stannite Cu2ZnSiTe4 [I-42m], Ga incorporated on the Cu sublattice (Ga_Cu), 1 out of 8
functional: r²SCAN
length of lattice vector a: 6.054 Å
unit-cell parameter c: 11.91 Å
average distance from the dopant site to its 4 nearest neighbors: 2.684 Å
volumetric strain based on volume per atom: 2.607 %

Mg2Pd2Ga3, (001)-oriented film, roughly 12 angstroms thick, using the ordered phase's crystallographic axes
functional: PBEsol
length of lattice vector a: 4.077 Å
b lattice parameter: 9.301 Å
average nearest-neighbor distance: 2.561 Å
thickness between the outermost atoms: 11.31 Å

AlPS2Se2 [P222], Si substituting for P (next to 4 Se), 1 in 4
functional: r2SCAN+D3(BJ)
length of lattice vector a: 5.628 Å
b lattice parameter: 5.936 Å
unit-cell parameter c: 9.703 Å
average distance from the dopant site to its 4 nearest neighbors: 2.273 Å
volumetric strain based on volume per atom: -0.276 %

GeSi7C7Sn [P3m1], Ga incorporated on the Si sublattice (Ga_Si) (site 4 of 7), 1 out of 21
functional: r²SCAN
length of lattice vector a: 3.213 Å
unit-cell parameter c: 21.68 Å
average distance from the dopant site to its 3 nearest neighbors: 2.049 Å
volumetric strain based on volume per atom: 0.773 %